formula	symmetry	case	functional	result
Sr$_8$Mn$_2$FeN$_8$	C2/m, #12	(110) slab	r²SCAN	surface energy γ 0.80 J m⁻²
SmBiS3	Pnma	-	r²SCAN	ε$_{elec}$ from r2SCAN 8.97
Ba$_3$Pd$_2$Zn	Pnma, #62	-	r²SCAN	incompressibility 25 GPa
InSbSe	Pm, #6	elements: metals	r2SCAN+rVV10	lowest formation energy of an A$_B$ + B$_A$ antisite defect pair 1.96 eV